DFT results

[PET-OMAD-S (machine-learned potential)] C15 NbCr2 (Fd-3m), In substituting for Nb, 1 in 8: energy of substitution = 0.5 eV
[r2SCAN] La₅Ru₃Al₂ (I2₁3), substitutional manganese impurity at the ruthenium site, 1 in 12: energy of substitution = 1.4 eV
[HSE06] SrMg₂Rh (Cmcm), substitutional indium impurity at the magnesium site, 1 in 16: energy of substitution = -0.5 eV
[r2SCAN] MoRu₅ (Amm2), substitutional tungsten impurity at the molybdenum site, 1 in 6: energy of substitution = 0.0 eV
[r2SCAN] Y₂ScNiCu₂Al₃ (Amm2), substitutional cadmium impurity at the copper site, 1 in 8: energy of substitution = 0.3 eV
[r²SCAN+D3(BJ)-ATM] Cs₂CaI₄ (I4/mmm), substitutional bromine impurity at the iodine site (2-fold site), 1 in 20: energy of substitution = -0.4 eV
[PBEsol] MnFe₂Ge₃ (Cmmm), substitutional indium impurity at the germanium site (site 2 of 2), 1 in 18: energy of substitution = 0.9 eV
[PBEsol] Mg3Sc3Rh2 (P-62m), Lu substituting for Sc, 1 in 9: energy of substitution = 0.1 eV